Computed values

PET-MAD-S 1.6 (machine-learned potential) predicts that tetragonal RuWN (space group P4/nmm) has a bulk elastic modulus of 337 GPa.
PET-OMat-S (machine-learned potential) predicts that tetragonal Al$_2$AsSb (space group P$\bar{4}$m2) ((001)-plane biaxial strain: +1.5%) has a ΔE vs. the undeformed cell of 3.257 meV/atom and a mean in-plane stress σ$_∥$ (positive = tensile) of 1.273 GPa.